First-principles data

formula  system  functional  remark  total electron-impact ionization cross section at 8 eV [Å²]  total electron-impact ionization cross section at 10 eV [Å²]  total electron-impact ionization cross section at 12 eV [Å²]  total electron-impact ionization cross section at 15 eV [Å²]  total electron-impact ionization cross section at 20 eV [Å²]  total electron-impact ionization cross section at 30 eV [Å²]
gaseous W(CO)4(SMe2)  name: tetracarbonyl(dimethyl sulfide)tungsten  binary-encounter-Bethe (BEB) theory on Hartree-Fock orbitals with an ωB97M-V threshold  not checked against measurements; Hartree-Fock's electronic state may differ from DFT's  0.193  1.44  2.69  4.50  8.70  16.3
gaseous SnCp2  name: bis(cyclopentadienyl)tin  binary-encounter-Bethe (BEB) theory on Hartree-Fock orbitals with an ωB97M-V threshold  not checked against measurements  0.0272  1.41  3.52  6.34  11.7  19.6
gaseous TaF(OH)  name: fluoro(hydroxo)tantalum  binary-encounter-Bethe (BEB) theory on Hartree-Fock orbitals with an ωB97M-V threshold  not checked against measurements; Hartree-Fock's electronic state may differ from DFT's; a ground state's spin is unsure  0.0587  0.598  1.22  2.05  3.53  5.64
gaseous Al(tBu)2  name: bis(tert-butyl)aluminium  binary-encounter-Bethe (BEB) theory on Hartree-Fock orbitals with an ωB97M-V threshold  not checked against measurements  0.466  1.13  1.92  4.15  9.67  17.7
gaseous SiH2Et  name: ethyldihydridosilicon  binary-encounter-Bethe (BEB) theory on Hartree-Fock orbitals with an ωB97M-V threshold  not checked against measurements  0.0131  0.367  0.703  1.73  4.00  7.21
gaseous Ru(acac)2  name: bis(acetylacetonato)ruthenium  binary-encounter-Bethe (BEB) theory on Hartree-Fock orbitals with an ωB97M-V threshold  not checked against measurements; Hartree-Fock's electronic state may differ from DFT's  0.147  0.665  1.72  3.99  10.2  20.5
gaseous Ni(NH3)  name: amminenickel  binary-encounter-Bethe (BEB) theory on Hartree-Fock orbitals with an ωB97M-V threshold  not checked against measurements; its ionization threshold is unsure; Hartree-Fock's electronic state may differ from DFT's; a ground state's spin is unsure; spin-contaminated  1.22  2.00  2.65  3.49  4.59  6.10
gaseous InMe(NHMe)  name: methyl(methylamido)indium  binary-encounter-Bethe (BEB) theory on Hartree-Fock orbitals with an ωB97M-V threshold  not checked against measurements  0.130  0.599  1.35  2.56  5.24  8.84
gaseous ZrHF  name: fluorohydridozirconium  binary-encounter-Bethe (BEB) theory on Hartree-Fock orbitals with an ωB97M-V threshold  not checked against measurements; Hartree-Fock's electronic state may differ from DFT's  0.213  0.718  1.36  2.35  3.68  5.28
gaseous GaH2(NiPr2)  name: (diisopropylamido)dihydridogallium  binary-encounter-Bethe (BEB) theory on Hartree-Fock orbitals with an ωB97M-V threshold  not checked against measurements  0.00988  0.381  0.839  2.54  7.25  14.3
gaseous Mo(CO)3(CNMe)  name: tricarbonyl(methyl isocyanide)molybdenum  binary-encounter-Bethe (BEB) theory on Hartree-Fock orbitals with an ωB97M-V threshold  not checked against measurements; Hartree-Fock's electronic state may differ from DFT's  0.184  1.36  2.44  3.86  7.29  13.3
gaseous Ru(C4H6)  name: (butadiene)ruthenium  binary-encounter-Bethe (BEB) theory on Hartree-Fock orbitals with an ωB97M-V threshold  not checked against measurements; Hartree-Fock's electronic state may differ from DFT's  0.404  1.25  2.66  4.87  8.46  13.3
gaseous Mo(PF3)  name: (trifluorophosphine)molybdenum  binary-encounter-Bethe (BEB) theory on Hartree-Fock orbitals with an ωB97M-V threshold  not checked against measurements; Hartree-Fock's electronic state may differ from DFT's; a ground state's spin is unsure  0.216  0.776  1.61  2.80  4.57  7.59
gaseous SiMe(NMe2)3  name: tris(dimethylamino)(methyl)silane  binary-encounter-Bethe (BEB) theory on Hartree-Fock orbitals with an ωB97M-V threshold  not checked against measurements  0.00538  0.508  1.39  3.40  9.42  18.8
gaseous InH(OtBu)  name: (tert-butoxo)hydridoindium  binary-encounter-Bethe (BEB) theory on Hartree-Fock orbitals with an ωB97M-V threshold  not checked against measurements  0.0490  0.356  0.789  2.15  5.60  10.7
gaseous Ru(acac)3  name: tris(acetylacetonato)ruthenium  binary-encounter-Bethe (BEB) theory on Hartree-Fock orbitals with an ωB97M-V threshold  not checked against measurements; Hartree-Fock's electronic state may differ from DFT's  0.280  1.12  2.42  5.46  14.3  28.9
gaseous YF2  name: yttrium difluoride  binary-encounter-Bethe (BEB) theory on Hartree-Fock orbitals with an ωB97M-V threshold  not checked against measurements; Hartree-Fock's electronic state may differ from DFT's  0.546  1.18  1.66  2.13  3.04  4.43
gaseous InMeI  name: iodo(methyl)indium  binary-encounter-Bethe (BEB) theory on Hartree-Fock orbitals with an ωB97M-V threshold  not checked against measurements  0.0706  0.505  1.91  3.95  6.94  10.3
gaseous SiH(NMe2)3  name: tris(dimethylamino)silane (3DMAS)  binary-encounter-Bethe (BEB) theory on Hartree-Fock orbitals with an ωB97M-V threshold  not checked against measurements  0.0383  0.508  1.37  3.25  8.68  17.2
gaseous MoO(acac)2  name: bis(acetylacetonato)oxomolybdenum  binary-encounter-Bethe (BEB) theory on Hartree-Fock orbitals with an ωB97M-V threshold  not checked against measurements; its ionization threshold is unsure; Hartree-Fock's electronic state may differ from DFT's  0.483  1.11  2.08  4.18  10.4  20.7
gaseous Si(tBu)Cl2  name: (tert-butyl)dichlorosilicon  binary-encounter-Bethe (BEB) theory on Hartree-Fock orbitals with an ωB97M-V threshold  not checked against measurements  0.00529  0.297  0.606  2.18  6.63  13.1
gaseous MnBr(CO)2  name: bromodicarbonylmanganese  binary-encounter-Bethe (BEB) theory on Hartree-Fock orbitals with an ωB97M-V threshold  not checked against measurements; Hartree-Fock's electronic state may differ from DFT's  0.0569  0.285  0.960  2.39  4.53  8.05
gaseous Ti(NMe2)2  name: bis(dimethylamido)titanium  binary-encounter-Bethe (BEB) theory on Hartree-Fock orbitals with an ωB97M-V threshold  not checked against measurements; Hartree-Fock's electronic state may differ from DFT's  0.427  1.09  2.02  3.84  7.87  13.8
gaseous As(vinyl)2  name: divinylarsenic  binary-encounter-Bethe (BEB) theory on Hartree-Fock orbitals with an ωB97M-V threshold  not checked against measurements  0.107  0.470  1.25  2.97  5.83  9.93
gaseous MoCp2(OMe)2  name: bis(cyclopentadienyl)dimethoxomolybdenum  binary-encounter-Bethe (BEB) theory on Hartree-Fock orbitals with an ωB97M-V threshold  not checked against measurements; Hartree-Fock's electronic state may differ from DFT's  0.430  1.30  3.02  6.11  13.1  23.9
gaseous HfCp(OH)2  name: (cyclopentadienyl)dihydroxohafnium  binary-encounter-Bethe (BEB) theory on Hartree-Fock orbitals with an ωB97M-V threshold  not checked against measurements; Hartree-Fock's electronic state may differ from DFT's  0.569  1.27  2.30  4.02  7.70  13.2
gaseous SiI(OMe)2  name: iododimethoxosilicon  binary-encounter-Bethe (BEB) theory on Hartree-Fock orbitals with an ωB97M-V threshold  not checked against measurements  0.0389  0.347  1.26  3.12  6.44  11.4
gaseous ZrCl2(NMe2)  name: dichloro(dimethylamido)zirconium  binary-encounter-Bethe (BEB) theory on Hartree-Fock orbitals with an ωB97M-V threshold  not checked against measurements; Hartree-Fock's electronic state may differ from DFT's  0.176  0.503  0.981  2.87  6.95  12.5
gaseous Rh(Me-amd)(CO)  name: carbonyl(N,N'-dimethylacetamidinato)rhodium  binary-encounter-Bethe (BEB) theory on Hartree-Fock orbitals with an ωB97M-V threshold  not checked against measurements; Hartree-Fock's electronic state may differ from DFT's  0.167  0.745  1.69  3.60  7.86  14.7
gaseous SiMe2Cl  name: chlorodimethylsilicon  binary-encounter-Bethe (BEB) theory on Hartree-Fock orbitals with an ωB97M-V threshold  not checked against measurements  0.0476  0.385  0.713  1.83  4.72  8.69
gaseous SnI  name: tin monoiodide  binary-encounter-Bethe (BEB) theory on Hartree-Fock orbitals with an ωB97M-V threshold  not checked against measurements  0.271  0.846  2.40  4.54  7.18  9.69
gaseous Ga(EtCp)Me  name: (ethylcyclopentadienyl)(methyl)gallium  binary-encounter-Bethe (BEB) theory on Hartree-Fock orbitals with an ωB97M-V threshold  not checked against measurements  0.225  1.14  2.27  4.24  8.89  15.7